DFT results

[B2GP-PLYP-D3(BJ)//ωB97X-D3(BJ)] dissociative electron ionisation of isolated CH2FCF3 (products: CF3, CH2F⁺, 2 e⁻), parent molecule: 1,1,1,2-tetrafluoroethane (remark: this method's mean absolute error is over its lab check's limit): minimum energy thermochemically required for the reaction at 0 K = 13.05 eV
[DFT-r2SCAN] non-crystalline InGaZnO4 formed by cooling at 3 kelvin per picosecond, O atom (bonded to 1 In, 1 Ga and 1 Zn; 3.29 Å from the defect) at an O vacancy (charge +2; the missing O was bonded to 2 In, 1 Ga and 1 Zn; nearest metals In at 2.0 Å, Zn at 2.1 Å, Ga at 2.3 Å, In at 2.8 Å and In at 2.8 Å) (remark: not checked against measurements; a learned potential made the glass; includes a lasting rearrangement of the glass; without the cell's charged background, about 0.2 eV higher per unit of positive charge; with the core hole its sign may differ): O 1s binding energy shift without final-state effects, relative to the O average in the defect-free film = -0.30 eV, O 1s BE shift (initial state only, same atom, defective minus pristine) = -0.05 eV
[harmonic transition-state theory on rev-vdW-DF2] dissociation of SiIOCH(CH2N(CH3)2)(CH3)* into dmap* and SiI* on Ni/Si-terminated NiSi(111), dmap: 1-dimethylamino-2-propoxide (remark: this method missed its lab check on barriers; close to its periodic image, so may depend on the cell's size; the barrier may be too low, as DFT didn't follow the whole path): log10 of the forward rate constant in s⁻¹ at 200 °C = 11.3, log10 of the forward rate constant in s⁻¹ at 300 °C = 11.4, log10 of the forward rate constant in s⁻¹ at 400 °C = 11.5, log10 of the reverse reaction rate per site in s⁻¹ at unit coverages and 300 °C = 3.6
[LAK on r²SCAN geometries] amorphous multicomponent oxide with In, Ga and Zn cations in a mole ratio of 3:1:2, O atom (bonded to 3 In; 3.27 Å from the defect) at an O vacancy holding two H (charge 0; as two H on metals; the missing O was bonded to 4 In; nearest metals In at 1.9 Å, In at 2.2 Å, In at 2.4 Å, In at 2.4 Å and Ga at 3.4 Å) (remark: such values missed their lab check; a learned potential made the glass): ¹⁷O quadrupolar coupling constant C_Q = 5.43 MHz
[transition-state theory on r²SCAN+rVV10] (111) face of silicon capped with hydrogen atoms, reaction H* + H* → H2(g) (recombinative desorption) at two neighbouring top atoms (Si-H and Si-H), 1.15 nm² surface cell (remark: this method missed its lab check on barriers): log k (base 10, s⁻¹), 400 °C = -3.8, log k (base 10, s⁻¹), 600 °C = 0.2, log k (base 10, s⁻¹), 800 °C = 2.8, log k (base 10, s⁻¹), 1000 °C = 4.6
[r²SCAN+rVV10] Mg and Si co-doped wurtzite AlN (16.7% and 16.7% of cation sites, respectively), σ = 0, Al32Mg8Si8N48 SQS (one configuration), lowest path found for P reversal of 48 f.u., no constraint on the path (remark: not checked against measurements): ΔEsw (switching barrier) = 83.1 meV per formula unit
[DFT-PBEsol] ZrO2:Bi (Pca2₁, 18.8% cation-site substitution, 4.69% of O sites vacant for charge balance), no applied stress, one quasirandom Zr26Bi6O61 supercell, single-domain homogeneous reversal, Pbcm-mediated, O crossing from one side of the cation planes to the other (remark: not checked against measurements; a more distorted form of the stress-free polar phase is lower): ΔEsw (switching barrier) = 146.5 meV per formula unit, total energy change on polarization reversal with the dopant configuration frozen = 44.4 meV per formula unit, Ps = ΔP/2 along the c axis = 67.4 μC cm⁻²
[PBE0-D3(BJ)/SMD//B3LYP-D4] Si(OH)2(CH3)(OSiH3)(aq) + H2SO4(aq) → Si(OH)2(CH3)(OS(O)2(OH))(aq) + SiH3(OH)(aq), solutes in molecular (undissociated) form, 1 M in pure water, implicit solvation only (remark: checked against only a few measurements): Gibbs free energy of reaction at 25 °C = 9.0 kJ mol⁻¹
[a collision-limit estimate on r²SCAN-D4//PBE0-D3(BJ)] the gas-phase reaction Ti(SiMe3)(OMe)3 → Ti(OMe)3 + SiMe3 (remark: not checked against measurements): log10(k∞,max/s⁻¹) at 200 °C = -0.7, log10(k∞,max/s⁻¹) at 300 °C = 3.1, log10(k∞,max/s⁻¹) at 400 °C = 5.8
[RPBE ΔSCF on r²SCAN+rVV10 geometries] bare Mo(110) surface, Al atom (in CH3Al; bonded to C, and to 4 Mo of the surface) of reacted AlHMe2 (split into CH3Al (on Mo), H (on Mo) and CH3 (on Mo)), surface coverage 0.89 nm⁻² (remark: its lab check passed, but had no case like this; its calibration, in a metal, may not carry over; other products may be lower): Al 2p3/2 binding energy (referenced to the Fermi level, calibrated to one measured line) = 71.96 eV
[DFT-r2SCAN] an O vacancy in amorphous In2O3, 180-atom sample no. 2, Fermi level at the conduction band minimum, against ½O2 (remark: a learned potential made the glass; not checked against measurements): site-minimum formation energy, charge +2 = 0.95 eV
[r²SCAN+rVV10] one W atom on free-standing monolayer 1H-WSe2 with two neighbouring empty Se columns, at the transition state for passing through: energy penalty for distorting the sheet = 2.85 eV